formula  space group  functional  remark  result
CuHoGe  P6_3/mmc  r2SCAN + SOC  The undoped crystal's own electrons and holes change the coefficient by 10 μV/K or more up to 10²¹ per cm³ at 300 K, up to 10²¹ at 600 K and up to 10²¹ at 900 K, and the second set's often at heavier doping and lower temperature too. Those values, of which some even have their sign reversed, hang on the overlap, and on giving electrons and holes the same relaxation time. r2SCAN can close a real gap. In the DFT code and without spin-orbit coupling, HSE06 gives these bands no gap  thermoelectric power of the undoped crystal at 300 K -13 μV/K; thermoelectric power of the undoped crystal at 600 K -25 μV/K; thermoelectric power of the undoped crystal at 900 K -33 μV/K
SrS3  P-421m  r2SCAN + SOC  -  thermoelectric power of the undoped crystal at 900 K -445 μV/K
ZnCaSrSbP  Cmc2_1  HSE06 + SOC  -  Seebeck coefficient along c at zero doping and T = 300 K -189 μV/K; Seebeck coefficient along c at zero doping and T = 600 K -168 μV/K; Seebeck coefficient along c at zero doping and T = 900 K -156 μV/K
MgHg2Se3  Imm2  HSE06 + SOC  -  undoped a-axis Seebeck coefficient at 600 K -480 μV/K; undoped a-axis Seebeck coefficient at 900 K -315 μV/K; undoped b-axis Seebeck coefficient at 600 K -653 μV/K; undoped b-axis Seebeck coefficient at 900 K -427 μV/K; Seebeck coefficient along c at zero doping and T = 600 K -594 μV/K; Seebeck coefficient along c at zero doping and T = 900 K -389 μV/K
Bi2GeSe4  R-3m  HSE06 + SOC  -  thermoelectric power of the undoped crystal at 300 K -102 μV/K; thermoelectric power of the undoped crystal at 600 K -22 μV/K; thermoelectric power of the undoped crystal at 900 K 20 μV/K
alpha-niobium dioxide  I4_1/a  r2SCAN + SOC  The undoped crystal's own electrons and holes change the coefficient by 10 μV/K or more up to 10¹⁹ per cm³ at 600 K and up to 10²⁰ at 900 K, and the second set's often at heavier doping and lower temperature too. Those values, of which some even have their sign reversed, hang on the gap, and on giving electrons and holes the same relaxation time. r2SCAN usually makes a gap too narrow. HSE06 gives these bands a gap of 1.49 eV; The holes are so heavy that they may hop rather than move in bands, which the calculation assumes  undoped a-axis Seebeck coefficient at 600 K -442 μV/K; undoped a-axis Seebeck coefficient at 900 K -268 μV/K; Seebeck coefficient along c at zero doping and T = 600 K -57 μV/K; Seebeck coefficient along c at zero doping and T = 900 K -92 μV/K
In4CdAs4Se  R3m  HSE06 + SOC  -  undoped a-axis Seebeck coefficient at 300 K -394 μV/K; undoped a-axis Seebeck coefficient at 600 K -230 μV/K; undoped a-axis Seebeck coefficient at 900 K -170 μV/K; Seebeck coefficient along c at zero doping and T = 300 K -628 μV/K; Seebeck coefficient along c at zero doping and T = 600 K -338 μV/K; Seebeck coefficient along c at zero doping and T = 900 K -247 μV/K
GaYTe3  Ama2  r2SCAN + SOC  The undoped crystal's own electrons and holes change the coefficient by 10 μV/K or more up to 10¹⁸ per cm³ at 600 K and up to 10¹⁹ at 900 K, and the second set's often at heavier doping and lower temperature too. Those values hang on the gap, and on giving electrons and holes the same relaxation time. r2SCAN usually makes a gap too narrow. HSE06 gives these bands a gap of 0.84 eV  Seebeck coefficient along c at zero doping and T = 300 K -161 μV/K; Seebeck coefficient along c at zero doping and T = 600 K -125 μV/K; Seebeck coefficient along c at zero doping and T = 900 K -155 μV/K
Y3LaS6  P2_1/m  r2SCAN + SOC  -  S (undoped, highest-σ direction, 900 K) -460 μV/K; intrinsic S at T = 900 K along the principal axis with the second-largest σ 360 μV/K; undoped Seebeck coefficient along the third-best conducting direction at 900 K -104 μV/K
Sn2P2Se6  P21/c  r2SCAN + SOC  The undoped crystal's own electrons and holes change the coefficient by 10 μV/K or more up to 10¹⁸ per cm³ at 900 K, and the second set's often at heavier doping and lower temperature too. Those values hang on the gap, and on giving electrons and holes the same relaxation time. r2SCAN usually makes a gap too narrow. HSE06 gives these bands a gap of 1.67 eV  thermoelectric power of the undoped crystal at 900 K -436 μV/K
BiBaSe2F  P4/nmm  HSE06 + SOC  -  thermoelectric power of the undoped crystal at 300 K -422 μV/K; thermoelectric power of the undoped crystal at 600 K -273 μV/K; thermoelectric power of the undoped crystal at 900 K -228 μV/K
Ho3AlC  Pm-3m  r2SCAN + SOC  The undoped crystal's own electrons and holes change the coefficient by 10 μV/K or more up to 10²⁰ per cm³ at 300 K, up to 10²¹ at 600 K and up to 10²¹ at 900 K, and the second set's often at heavier doping and lower temperature too. Those values, of which some even have their sign reversed, hang on the overlap, and on giving electrons and holes the same relaxation time. r2SCAN can close a real gap. In the DFT code and without spin-orbit coupling, HSE06 gives these bands no gap  thermoelectric power of the undoped crystal at 300 K -32 μV/K; thermoelectric power of the undoped crystal at 600 K -27 μV/K; thermoelectric power of the undoped crystal at 900 K -24 μV/K